Computed values

According to HSE06, InAl3N3Sb in Cm has a bulk modulus B0 of 51 GPa. At the MACE-MPA-0 (machine-learned potential) level, Cu2FeGeSe4 in No. 31 (remark: not the ground state) shows a bulk modulus B0 of 58 GPa. According to MACE-MPA-0 (machine-learned potential), Nb4CoNi3Si4 in No. 6 has a bulk modulus B0 of 216 GPa. At the HSE03 level, Ti2Sb in P63/mmc shows a bulk modulus B0 of 126 GPa. At the PET-OMat-S (machine-learned potential) level, CoRhAs2 in P-3m1 shows a bulk modulus B0 of 146 GPa. At the MACE-MPA-0 (machine-learned potential) level, Fe3Pt2Ni in No. 12 shows a bulk modulus B0 of 200 GPa. At the MACE-MPA-0 (machine-learned potential) level, La2CrCu3P4 in P-4m2 shows a bulk modulus B0 of 79 GPa. According to r²SCAN, Pd4AuNiSn4 in No. 6 has a bulk modulus B0 of 122 GPa.